{"compound": "clean monoclinic HfO2(001) surface", "system": "N atom (bonded to N, and to Hf of the surface) of intact adsorbed N2, coverage 0.95 per nm²", "method": "r2SCAN ΔSCF on r2SCAN+rVV10 geometries", "remark": "not checked against measurements; the surface is metastable, as it has a lower form; less sure, as electrons probably drifted into a level that the hole pulls down", "core-level N 1s binding-energy shift (relative to N bonded to N in gaseous N2) [eV]": -1.38, "final-state (screening) part of the N 1s shift (relative to N bonded to N in gaseous N2) [eV]": -2.89}
{"compound": "aqueous cleavage of the Si-C bond of Si(OH)2F-CH2SiH3 (a cluster model of SiC or SiCO) by water (helped by NH3)", "system": "3 further explicit waters, etchant at 1 mol/L, associative path", "method": "ωB97M-V/C-PCM//B3LYP-D4", "remark": "this method missed its lab check", "Gibbs energy barrier at 25 °C (largest rise from the reactants or any minimum reached first) [kJ/mol]": 130.1, "log10 of the Eyring rate per bond in s⁻¹ (25 °C, 1 mol/L of etchant)": -10.0}
{"compound": "ordered GeSe0.25S0.75", "space_group": "P-1", "system": "Sb_Se center, an ordered alloy", "method": "r2SCAN+rVV10", "Bader charge of the Sb atom (defect charge 0) [e]": -0.10, "Bader charge of the Sb atom (defect charge -1) [e]": -0.23}
{"compound": "amorphous In-Ga-Zn-O (In:Ga:Zn = 3:2:1)", "system": "O atom (bonded to 3 In and 1 Zn; 2.55 Å from the defect) at an O vacancy with one H 2.8 Å away (charge -1; as H on metal; the missing O was bonded to 4 In; the metals nearest to the vacant site are In at 1.7 Å, In at 2.0 Å, In at 2.2 Å, In at 2.4 Å and Ga at 3.4 Å)", "method": "r²SCAN", "remark": "such values missed their lab check; a learned potential made the glass; it may ionize in a larger cell; metals trap two of the electrons, and in HSE06 such forms are almost never as stable as charge +1", "quadrupole coupling C_Q of ¹⁷O [MHz]": 3.52, "field-gradient asymmetry η": 0.68}
{"compound": "H-covered 3C-SiC(001)-2×1", "system": "reaction NH3(g) + H* → NH2* + H2(g) (exchange with a surface group; the two bonds swap partners) at a surface Si atom, 1.52 nm² cell", "method": "transition-state theory on r2SCAN+rVV10", "remark": "not checked against measurements", "log10 of the rate of crossing the barrier in s⁻¹ (from the gas at 1 Torr, per free site, 1100 °C)": -2.9, "log10 of the rate of crossing the barrier in s⁻¹ (from the gas at 1 Torr, per free site, 1350 °C)": -2.1, "log10 of the rate of crossing the barrier in s⁻¹ (from the gas at 1 Torr, per free site, 1600 °C)": -1.4}
{"compound": "reaction Al(iPr-amd)(C2H5)2* → Al(C2H5)2* + iPr-amd* on Al/Cu-terminated η2-CuAl(001) (axes b < c < a)", "system": "iPr-amd: N,N'-diisopropylacetamidinate", "method": "harmonic transition-state theory on rev-vdW-DF2", "remark": "this method missed its lab check on barriers", "log10 of the forward rate constant in s⁻¹ (200 °C)": 13.0, "log10 of the forward rate constant in s⁻¹ (300 °C)": 13.1, "log10 of the forward rate constant in s⁻¹ (400 °C)": 13.1, "log10 of the backward rate constant in s⁻¹ (300 °C, per site at unit coverages)": 5.6, "log10 of the reaction probability per collision from the gas (300 °C)": 0.0}
{"compound": "silanol-terminated SiO2 (α-cristobalite, (101) face) with 4.9 single ≡Si–OH sites per nm²", "system": "O atom (in H2IO3Si; bonded to 2 O) of the adsorbed product of the step O-SiH2I* + O3 → O-SiHI(OOOH)* (earlier: SiH2I2 binds at O-H and loses I as HI), coverage 0.61 per nm²", "method": "r2SCAN ΔSCF on r2SCAN+rVV10 geometries", "remark": "its lab check passed, but had no case like this; the product may have lower forms; less sure, as electrons probably drifted into a level that the hole pulls down", "core-level O 1s binding energy (from the vacuum level of the adsorbate-free surface, calibrated to one measured line) [eV]": 541.20, "core-level O 1s binding-energy shift (relative to the substrate's own line) [eV]": 3.23, "final-state (screening) part of the O 1s shift (relative to the substrate's own line) [eV]": -0.22}
{"compound": "the aqueous cleavage of the Ga-N bond of GaCl2(H2O)-NHGa(OH)2(H2O) (a cluster model of GaN) by HCl", "system": "3 further explicit waters, etchant at 1 mol/L, its parts already together, a path on which the metal first binds the new group", "method": "PBE0-D3(BJ)/SMD//B3LYP-D4", "remark": "this method missed its lab check; the metal has fewer neighbors than in many solids, so may react far more easily than its film; the metal may hold too few waters; ωB97M-V's barriers on metals are below measured ones; forms with a further bridge, which can be much lower, were left out", "Gibbs energy barrier at 25 °C (largest rise from the reactants or any minimum reached first) [kJ/mol]": 71.0, "log10 of the Eyring rate per bond in s⁻¹ (25 °C, 1 mol/L of preassociated etchant)": 0.3}